We ran DFT (LDA) on the (100) surface of PtPdSi2 [Pmn21] (7.1 Å film) and found that its mean nearest-neighbor separation is 2.365 angstrom, its film thickness measured between the outermost atomic centers is 5.219 angstrom and its shortest interatomic distance is 2.334 angstrom. When the (110) surface of TiZrN2 [P4/mmm] (11.0 Å film) is calculated with optB86b-vdW, the electronic DOS in a window of about ±0.2 eV centered on the Fermi energy is 0.455 states/eV per atom.